DFT results

trigonal GeSi7O16 (P3121, No. 152), T = 300 K
functional: r2SCAN meta-GGA
median MFP of heat-carrying phonons: 16 nm
median group velocity of heat-carrying phonons: 3.1 km/s
thermal-conductivity-weighted median phonon lifetime: 7.1 ps

rhombohedral Rh2(SO4)3 (rhodium sulfate) (R-3, No. 148), conduction-band electrons
functional: HSE06 with spin–orbit coupling
remark: The electrons are so heavy that they may hop rather than move in bands, which the calculation assumes
thermopower at 300 K for a doping level of 1e+18 cm⁻³: -745 μV K⁻¹
thermopower at 300 K for a doping level of 1e+19 cm⁻³: -546 μV K⁻¹
thermopower at 300 K for a doping level of 1e+20 cm⁻³: -347 μV K⁻¹
thermopower at 300 K for a doping level of 1e+21 cm⁻³: -146 μV K⁻¹

Al2Se2S (I41md), at 600 K
functional: r²SCAN+rVV10
a-axis lattice thermal conductivity of a single 100 nm grain: 1.4 W m-1 K-1
b-axis κ_ph within one 100 nm crystallite: 1.4 W m-1 K-1
c-axis lattice thermal conductivity of a single 100 nm grain: 1.1 W m-1 K-1

orthorhombic CoPO4 (cobalt(III) phosphate) (Pnma, No. 62)
functional: r²SCAN+U
average frequency weighted by the Co partial VDOS: 231 cm⁻¹
average frequency weighted by the P partial VDOS: 617 cm⁻¹
average frequency weighted by the O partial VDOS: 514 cm⁻¹

tetragonal ThGeSe (I4/mmm, No. 139)
functional: PBEsol with spin–orbit coupling
Δ_SC: 0.084 meV
relative variation of the superconducting energy gap Δ: 150 %
London penetration length: 59 nm
coherence length: 1300 nm
phonon-enhanced Sommerfeld coefficient: 2.5 mJ/(K² mol of formula units)
density of states at the Fermi level for both spins: 0.24 per eV per atom

tetragonal Cs3WCl7 (P4/mbm, No. 127)
functional: r²SCAN+U+rVV10
remark: has imaginary modes
phonon ω_min (imaginary modes negative): -22 cm⁻¹
maximum phonon frequency: 352 cm⁻¹

monoclinic C10H8AgClN2 (C2/c, No. 15), p-type transport
functional: HSE06 with spin–orbit coupling
peak relaxation-time-normalized power factor at 300 K: 19 ×10¹⁰ W/(m K² s)
peak relaxation-time-normalized power factor at 600 K: 27 ×10¹⁰ W/(m K² s)
peak relaxation-time-normalized power factor at 900 K: 31 ×10¹⁰ W/(m K² s)

orthorhombic Hf2ZrN4 (Cmcm, No. 63)
functional: r²SCAN with spin–orbit coupling
remark: The undoped crystal's own electrons and holes change the coefficient by 10 μV/K or more up to 10¹⁸ per cm³ at 300 K, up to 10¹⁹ at 600 K and up to 10²⁰ at 900 K, and the second set's often at heavier doping and lower temperature too. Those values, of which some even have their sign reversed, hang on the gap, and on giving electrons and holes the same relaxation time. r2SCAN usually makes a gap too narrow. HSE06 gives these bands a gap of 0.72 eV
c-axis electrical conductivity per relaxation time σ/τ of the undoped material at 300 K: 0.024 ×10¹⁸ per Ω m s
c-axis electrical conductivity per relaxation time σ/τ of the undoped material at 600 K: 0.72 ×10¹⁸ per Ω m s
c-axis electrical conductivity per relaxation time σ/τ of the undoped material at 900 K: 2.7 ×10¹⁸ per Ω m s

cubic LiScPdGe (F-43m, No. 216), T = 300 K
functional: r2SCAN meta-GGA
median MFP of heat-carrying phonons: 35 nm
median group velocity of heat-carrying phonons: 2.6 km/s
thermal-conductivity-weighted median phonon lifetime: 10 ps

akermanite dicalcium magnesium disilicate
functional: r2SCAN meta-GGA
frequency of the strongest IR mode: 940 cm⁻¹
band strength A of the most intense IR absorption: 1289 km/mol
sum of IR intensities: 7095 km/mol
max. polar LO freq.: 1095 cm⁻¹

cubic LaY3O6 (Ia-3, No. 206)
functional: r2SCAN meta-GGA
mean linear expansion coefficient α at 1000 K: 8.1 ppm/K
mean linear expansion coefficient α at 1300 K: 8.2 ppm/K

TaAs (I41md), holes
functional: r²SCAN with spin–orbit coupling
remark: The undoped crystal's own electrons and holes change the coefficient by 10 μV/K or more up to 10²⁰ per cm³ at 300 K, up to 10²⁰ at 600 K and up to 10²¹ at 900 K, and the second set's often at heavier doping and lower temperature too. Those values, of which some even have their sign reversed, hang on the overlap, and on giving electrons and holes the same relaxation time. r2SCAN can close a real gap. HSE06 gives these bands no gap
thermopower at 900 K for a doping level of 1e+18 cm⁻³: -21 μV K⁻¹
thermopower at 900 K for a doping level of 1e+19 cm⁻³: -19 μV K⁻¹
thermopower at 900 K for a doping level of 1e+20 cm⁻³: 4 μV K⁻¹
thermopower at 900 K for a doping level of 1e+21 cm⁻³: 70 μV K⁻¹

orthorhombic Ga4BiAs3 (Amm2, No. 38)
functional: r²SCAN+rVV10
electronic density of states N(E_F) with SO coupling: 0.012 per eV per atom

Rb2CaCd2O4 (C2/m)
functional: r2SCAN meta-GGA
rms displacement of Cd along the a axis at 298 K: 0.112 Å
rms displacement of Cd along the b axis at 298 K: 0.094 Å
root mean square atomic displacement (Cd, ∥ c, 298 K): 0.108 Å
rms displacement of O along the a axis at 298 K: 0.110 Å
rms displacement of O along the b axis at 298 K: 0.100 Å
root mean square atomic displacement (O, ∥ c, 298 K): 0.105 Å

rhombohedral Mg2TeS (R3m, No. 160)
functional: r²SCAN with spin–orbit coupling
Seebeck coefficient along a at zero doping and T = 900 K: -213 μV K⁻¹
thermopower S (undoped, c direction, 900 K): -1136 μV K⁻¹

BiNbO4 (P-1), electrons
functional: HSE06 with spin–orbit coupling
peak relaxation-time-normalized power factor at 300 K: 13 ×10¹⁰ W/(m K² s)
peak relaxation-time-normalized power factor at 600 K: 17 ×10¹⁰ W/(m K² s)
peak relaxation-time-normalized power factor at 900 K: 19 ×10¹⁰ W/(m K² s)

monoclinic FeTaTe3 (P21/m, No. 11)
functional: r²SCAN+rVV10
axial strain ε_a (%) at a volume strain of 1%: 0.57
percent change in lattice parameter b per 1% change in volume: 0.19
relative change in cell parameter c (%) for a relative volume change of 1%: 0.15

hexagonal ZrSe2 (zirconium diselenide) (P63mc, No. 186), p-type transport
functional: HSE06 with spin–orbit coupling
thermopower at 900 K for a doping level of 1e+18 cm⁻³: 321 μV K⁻¹
thermopower at 900 K for a doping level of 1e+19 cm⁻³: 421 μV K⁻¹
thermopower at 900 K for a doping level of 1e+20 cm⁻³: 238 μV K⁻¹
thermopower at 900 K for a doping level of 1e+21 cm⁻³: 82 μV K⁻¹

tetragonal MgHfNi2Bi2 (I-42d, No. 122)
functional: HSE06 with spin–orbit coupling
intrinsic Seebeck coefficient at 300 K: 118 μV K⁻¹
intrinsic Seebeck coefficient at 600 K: 43 μV K⁻¹
intrinsic Seebeck coefficient at 900 K: 23 μV K⁻¹

ScIn3S6 (R3), at 600 K
functional: r2SCAN meta-GGA
phonon frequency below which 50% of the heat is carried for a grain size of 100 nm: 47 cm⁻¹
phonon frequency below which 90% of the heat is carried for a grain size of 100 nm: 121 cm⁻¹

triclinic Cd2P2O7 (cadmium pyrophosphate) (P-1, No. 2), p-type transport
functional: r²SCAN with spin–orbit coupling
thermopower at 900 K for a doping level of 1e+18 cm⁻³: 794 μV K⁻¹
thermopower at 900 K for a doping level of 1e+19 cm⁻³: 596 μV K⁻¹
thermopower at 900 K for a doping level of 1e+20 cm⁻³: 398 μV K⁻¹
thermopower at 900 K for a doping level of 1e+21 cm⁻³: 202 μV K⁻¹

rhombohedral NaDyS2 (R-3m, No. 166), p-type transport
functional: r²SCAN with spin–orbit coupling
thermopower at 900 K for a doping level of 1e+18 cm⁻³: 765 μV K⁻¹
thermopower at 900 K for a doping level of 1e+19 cm⁻³: 567 μV K⁻¹
thermopower at 900 K for a doping level of 1e+20 cm⁻³: 372 μV K⁻¹
thermopower at 900 K for a doping level of 1e+21 cm⁻³: 190 μV K⁻¹

cubic Ca6ZrO8 (Fm-3m, No. 225)
functional: r2SCAN meta-GGA
heat of formation: -3.3 eV atom⁻¹

rhombohedral InSnTe (R-3m, No. 166), T = 300 K
functional: r²SCAN+rVV10
percentage ratio of third-order to harmonic forces under classical thermal sampling: 19
4ph percentage of the scattering rate of heat-carrying modes: 16
wave-like tunneling share of κ_L in percent: 1